[HSEsol] Sr4Te3Se5 in P1 (remark: doubtful: it includes the strain energy of another functional's geometry): formation energy referenced to the C2/c phases of SrSe2 and SrTe2 = 18.63 meV/atom
[DFT-LDA] SrTeSe in Cc (remark: doubtful: it includes the strain energy of another functional's geometry): formation energy referenced to the C2/c phases of SrSe2 and SrTe2 = 18.30 meV/atom